First-principles data

formula & system & functional & remark & activation barrier in the forward direction [eV] & barrier height for the reverse reaction [eV] & ΔE = E$_{final}$ − E$_{initial}$ [eV] \\
\hline
vacant O site near the interface of amorphous Al$_{2}$O$_{3}$ on bixbyite-phase In$_{2}$O$_{3}$(001) & 1.9 Å into the amorphous Al2O3 from interface 1, total charge +1, reaction: H in the O vacancy → the vacancy + H on a nearby anion & HSE & one path at one site in one model; not checked against measurements & 2.20 & 0.32 & 1.88 \\